r2SCAN meta-GGA run on amorphous gallium zinc oxide with an atomic Ga:Zn ratio of 1:2, Zn atom (bonded to 5 O; to 4 O without the defect; 3.16 Å from the defect) at interstitial H (charge +1; as a hydroxyl; nearest metals Zn at 2.3 Å, Zn at 2.4 Å, Ga at 2.5 Å, Zn at 2.5 Å and Zn at 2.6 Å) (remark: not checked against measurements; a learned potential made the glass; without the cell's charged background, about 0.2 eV higher per unit of positive charge; with the core hole its sign may differ) finished: initial-state contribution to the Zn 1s binding energy shift from the average over Zn atoms in the defect-free film = 0.13 eV, initial-state Zn 1s core-level binding energy shift relative to the same atom in the defect-free structure = -0.17 eV
RPBE//rev-vdW-DF2 run on the reaction RhF3* → RhF2* + F* on Rh(111) (remark: this method puts whole depositions too far uphill) finished: reaction energy for separately adsorbed reactants and products = 0.10 eV